Formula	Symmetry	Functional	Result
Sr3BiP	#14	r2SCAN+rVV10	effective mass of electrons 0.20 m0
BaBiAs2	#12	r2SCAN+rVV10	V/N 30.5 Å^3/atom
MgTiV(PO4)3	#9	r2SCAN+U	elastic tensor component C46 0.0 GPa
Ra5Po4S	Immm	r2SCAN+rVV10	V/N 46.6 Å^3/atom